First-principles data

- α-quartz silica in P3221, #154, complex of a substitutional hafnium impurity at the silicon site and a substitutional zirconium impurity at the silicon site, charge -1, spin 1/2, about C1 symmetry, nucleus: Zr with 4 O at 1.97 to 2.00 Å, part of the defect and with the most spin: r2SCAN on HSE06 geometries (remark: hardly checked against measurements for such a metal; a lower, rearranged state exists; the orbital term is left out, and may be large; the isotropic part lacks core polarization; in a test radical the isotropic part was over 25% off the all-electron value) Zr-91 spin-dipolar hyperfine constant A_dip (A∥ = A_iso + 2A_dip) -10.6 MHz
- ordered Hf0.5Zr0.5O2 in Pc, #7, complex of a substitutional aluminum impurity at the hafnium site and a substitutional fluorine impurity at the oxygen site, polar orthorhombic phase, Hf and Zr in alternate (001) planes, charge +1, spin 1/2, on the O site with 2 Hf and 1 Zr at a mean 2.11 Å, about C1 symmetry, nucleus: Zr with 7 O at 2.02 to 2.43 Å, 2.43 Å from the atom with the most spin: DD-PBE0 on HSE06 geometries (remark: a lower, rearranged state exists; the isotropic part lacks core polarization) Zr-91 spin-dipolar hyperfine constant A_dip (A∥ = A_iso + 2A_dip) 0.35 MHz
- o-hafnium oxide in Pca21, #29, complex of a substitutional zirconium impurity at the hafnium site and a substitutional zirconium impurity at the hafnium site, charge -1, spin 1/2, about C1 symmetry, nucleus: Zr with 7 O at 2.08 to 2.27 Å, part of the defect and with the most spin: PBEsol on HSE06 geometries (remark: hardly checked against measurements for such a metal; the electron may be partly the host's own; the orbital term is left out, and may be large; the isotropic part lacks core polarization) Zr-91 spin-dipolar hyperfine constant A_dip (A∥ = A_iso + 2A_dip) -12.0 MHz
- alpha-alumina, complex of a substitutional zirconium impurity at the aluminum site and a substitutional zirconium impurity at the aluminum site, charge -1, spin 1/2, about Ci symmetry, nucleus: Zr with 6 O at 2.07 to 2.23 Å, part of the defect and with the most spin, mean of 2 alike: PBEsol on HSE06 geometries (remark: hardly checked against measurements for such a metal; the orbital term is left out, and may be large; the isotropic part lacks core polarization) Zr-91 spin-dipolar hyperfine constant A_dip (A∥ = A_iso + 2A_dip) 12.0 MHz
- monoclinic zirconia, substitutional lithium impurity at the zirconium site, charge -2, spin 1/2, about C1 symmetry, nucleus: Zr with 7 O at 2.05 to 2.25 Å, 2.23 Å from the atom with the most spin: hybrid DFT (HSE06) (remark: this charge is never the stable one; the isotropic part lacks core polarization) Zr-91 spin-dipolar hyperfine constant A_dip (A∥ = A_iso + 2A_dip) 0.56 MHz
- cubic yttrium oxide, complex of a substitutional zirconium impurity at the yttrium site and the hydrogen interstitial, charge -1, spin 1/2, on the Y site with 6 O at a mean 2.28 Å, about C1 symmetry, nucleus: Zr with 6 O at 2.15 to 2.26 Å, part of the defect and with the most spin: PBEsol on HSE06 geometries (remark: hardly checked against measurements for such a metal; the orbital term is left out, and may be large; the isotropic part lacks core polarization) Zr-91 spin-dipolar hyperfine constant A_dip (A∥ = A_iso + 2A_dip) -10.1 MHz
- ZrSiO4 in I41/amd, vacancy of Si, charge 0, spin 1, about C1 symmetry, nucleus: Zr with 8 O at 1.97 to 2.37 Å, 4.27 Å from the atom with the most spin: DD-PBE0 on HSE06 geometries (remark: a lower, rearranged state exists; the state is in doubt; the isotropic part lacks core polarization) Zr-91 spin-dipolar hyperfine constant A_dip (A∥ = A_iso + 2A_dip) -0.55 MHz